compound & theory & remark & result \\
\hline
a-Mo50Nb32Ni18 & r2SCAN meta-GGA & a learned potential made the glass; some cells are partly ordered & harmonic lattice specific heat CV at 100 K 0.179 J/g·K; harmonic lattice specific heat CV at 150 K 0.226 J/g·K; harmonic lattice specific heat CV at 200 K 0.248 J/g·K; harmonic lattice specific heat CV at 250 K 0.260 J/g·K; harmonic lattice specific heat CV at room temperature 0.266 J/g·K; harmonic lattice specific heat CV at 400 K 0.273 J/g·K \\
a-Co60Fe29Nb11 & r2SCAN meta-GGA & a learned potential made the glass; some cells are partly ordered & harmonic lattice specific heat CV at 500 K 0.391 J/g·K; harmonic lattice specific heat CV at 600 K 0.395 J/g·K \\
non-crystalline Zr0.73Hf0.27O0.819N0.787 & r2SCAN+rVV10 & a learned potential made the glass & harmonic lattice specific heat CV at 100 K 0.143 J/g·K; harmonic lattice specific heat CV at 150 K 0.219 J/g·K; harmonic lattice specific heat CV at 200 K 0.278 J/g·K; harmonic lattice specific heat CV at 250 K 0.322 J/g·K; harmonic lattice specific heat CV at room temperature 0.354 J/g·K; harmonic lattice specific heat CV at 400 K 0.395 J/g·K \\
amorphous Sb33Ge17S50 & r2SCAN+rVV10 & a learned potential made the glass & harmonic lattice specific heat CV at 100 K 0.224 J/g·K; harmonic lattice specific heat CV at 150 K 0.278 J/g·K; harmonic lattice specific heat CV at 200 K 0.308 J/g·K; harmonic lattice specific heat CV at 250 K 0.325 J/g·K; harmonic lattice specific heat CV at room temperature 0.336 J/g·K; harmonic lattice specific heat CV at 400 K 0.347 J/g·K \\
amorphous Al64Sr27Si9 oxide & r2SCAN+rVV10 & a learned potential made the glass & harmonic lattice specific heat CV at 100 K 0.241 J/g·K; harmonic lattice specific heat CV at 150 K 0.367 J/g·K; harmonic lattice specific heat CV at 200 K 0.471 J/g·K; harmonic lattice specific heat CV at 250 K 0.555 J/g·K; harmonic lattice specific heat CV at room temperature 0.621 J/g·K; harmonic lattice specific heat CV at 400 K 0.714 J/g·K \\
a-W51Y20Al12P17 & r2SCAN meta-GGA & a learned potential made the glass; the alloy has partly unmixed & harmonic lattice specific heat CV at 500 K 0.202 J/g·K; harmonic lattice specific heat CV at 600 K 0.204 J/g·K \\
non-crystalline (In2O3)0.319(SnO2)0.333(ZnO)0.278(Ga2O3)0.069 & r2SCAN+rVV10 & a learned potential made the glass & harmonic lattice specific heat CV at 100 K 0.174 J/g·K; harmonic lattice specific heat CV at 150 K 0.253 J/g·K; harmonic lattice specific heat CV at 200 K 0.314 J/g·K; harmonic lattice specific heat CV at 250 K 0.358 J/g·K; harmonic lattice specific heat CV at room temperature 0.390 J/g·K; harmonic lattice specific heat CV at 400 K 0.431 J/g·K \\
non-crystalline In12Ge11Te77 & r2SCAN+rVV10 & a learned potential made the glass & harmonic lattice specific heat CV at 500 K 0.206 J/g·K; harmonic lattice specific heat CV at 600 K 0.207 J/g·K \\
amorphous Zr$_{0.84}$Hf$_{0.1}$La$_{0.06}$O$_{1.74}$N$_{0.15}$ & r2SCAN+rVV10 & a learned potential made the glass & harmonic lattice specific heat CV at 100 K 0.164 J/g·K; harmonic lattice specific heat CV at 150 K 0.255 J/g·K; harmonic lattice specific heat CV at 200 K 0.326 J/g·K; harmonic lattice specific heat CV at 250 K 0.378 J/g·K; harmonic lattice specific heat CV at room temperature 0.415 J/g·K; harmonic lattice specific heat CV at 400 K 0.461 J/g·K \\
amorphous Ge41As20Te31Se8 & r2SCAN+rVV10 & a learned potential made the glass & harmonic lattice specific heat CV at 100 K 0.200 J/g·K; harmonic lattice specific heat CV at 150 K 0.235 J/g·K; harmonic lattice specific heat CV at 200 K 0.251 J/g·K; harmonic lattice specific heat CV at 250 K 0.259 J/g·K; harmonic lattice specific heat CV at room temperature 0.264 J/g·K; harmonic lattice specific heat CV at 400 K 0.269 J/g·K \\
amorphous Ni65Ti35 & r2SCAN meta-GGA & a learned potential made the glass; some cells are partly ordered & harmonic lattice specific heat CV at 500 K 0.442 J/g·K; harmonic lattice specific heat CV at 600 K 0.445 J/g·K \\
non-crystalline Ge30Te20Se50 (at.%) & r2SCAN+rVV10 & a learned potential made the glass & harmonic lattice specific heat CV at 500 K 0.282 J/g·K; harmonic lattice specific heat CV at 600 K 0.284 J/g·K \\
amorphous Sb33Ge7S50Se10 & r2SCAN+rVV10 & a learned potential made the glass & harmonic lattice specific heat CV at 100 K 0.226 J/g·K; harmonic lattice specific heat CV at 150 K 0.279 J/g·K; harmonic lattice specific heat CV at 200 K 0.308 J/g·K; harmonic lattice specific heat CV at 250 K 0.324 J/g·K; harmonic lattice specific heat CV at room temperature 0.334 J/g·K; harmonic lattice specific heat CV at 400 K 0.345 J/g·K \\
non-crystalline Ge8Se36S56 & r2SCAN+rVV10 & a learned potential made the glass & harmonic lattice specific heat CV at 500 K 0.460 J/g·K; harmonic lattice specific heat CV at 600 K 0.465 J/g·K \\
non-crystalline Si24C52O5H19 (density 2.405 g/cm³) & r2SCAN+rVV10 & a learned potential made the glass & harmonic lattice specific heat CV at 100 K 0.186 J/g·K; harmonic lattice specific heat CV at 150 K 0.353 J/g·K; harmonic lattice specific heat CV at 200 K 0.516 J/g·K; harmonic lattice specific heat CV at 250 K 0.667 J/g·K; harmonic lattice specific heat CV at room temperature 0.803 J/g·K; harmonic lattice specific heat CV at 400 K 1.02 J/g·K \\
amorphous Hf35Lu34Zr31 oxide & r2SCAN+rVV10 & a learned potential made the glass & harmonic lattice specific heat CV at 100 K 0.130 J/g·K; harmonic lattice specific heat CV at 150 K 0.193 J/g·K; harmonic lattice specific heat CV at 200 K 0.243 J/g·K; harmonic lattice specific heat CV at 250 K 0.279 J/g·K; harmonic lattice specific heat CV at room temperature 0.305 J/g·K; harmonic lattice specific heat CV at 400 K 0.337 J/g·K \\